DFT results

## Y2InScO6 (space group R3), Zn at the Y position (site 2 of 2), doped with 25% zinc
DFT (PBEsol) results
total spin moment ms of the cell: 1 μ_B
maximum site-projected spin moment: 0.113 μ_B

## Li3Mg2 (space group C2/m), (100) surface, 14.4 Å film
DFT (PBE) results
work function: 3.6 eV

## Ca4PSbO (space group I4mm)
MACE-MPA-0 (machine-learned potential) results
frequency of the lowest Γ-point optical mode (negative values denote imaginary frequencies): 78.41 cm-1

## zinc telluride
DFT (PBE) results
a-axis lattice constant: 6.182 Å
measured: a = 6.101 Å

## ZrHfN2(11-20) surface (space group P-6m2), 6.3 Å thick film
DFT (PBE) results
work function: 3.8 eV

## Mo2WNb2(010) surface (space group Fmm2), 6.8 Å thick film
MACE-MPA-0 (machine-learned potential) results
surface formation energy: 2.6 J m-2

## LiFeP (space group P4/nmm), (100) surface, 9.2 Å film
r2SCAN+rVV10 results
remark: doubtful
density of states within about 0.2 eV of the Fermi energy: 0.545 states/eV per atom

## Rh3Te2 (space group Cmcm), Br at the Te position (7-fold site), doped with 25% bromine
DFT (PBE) results
density of states within about 0.4 eV of the Fermi energy: 0.717 states/eV per atom

## Fe2BaS4(100) surface (space group I4/m), 10.9 Å thick film
DFT-LDA results
remark: doubtful
work function: 4.6 eV

## InYN2(110) surface (space group P4/mmm), 9.5 Å thick film
DFT (PBE) results
work function: 3.6 eV

## Ga3AlP4 (space group P-42m), C at the P position, +2.4% (001) epitaxial strain, dopant fraction 1/16
WC results
theoretical largest energy gap near the Fermi level: 0.967 eV
theoretical ε(lowest unoccupied) − ε(highest occupied): 0.000 eV

## Ta4CN2 (space group I4/mmm)
LDA (VWN) results
density of states within about 0.4 eV of the Fermi energy: 0.429 states/eV per atom

## rock salt lead monoselenide(110) surface, 11.0 Å thick film
DFT (PBE) results
electron affinity (EA): 4.4 eV
measured: PbSe (Fm-3m): electron affinity 4.2 eV

## SnRhLa (space group P-62m)
DFT (PBEsol) results
cell volume per atom: 22 A^3/atom

## wurtzite cadmium(II) telluride(10-10) surface, 7.9 Å thick film
HSE06@PBE results
ionisation energy: 5.7 eV
measured: CdTe (F-43m): ionisation energy 5.8 eV

## SnGeTe2(010) surface (space group Cm), 4.3 Å thick film
HSE03 results
theoretical min. direct gap: 0.937 eV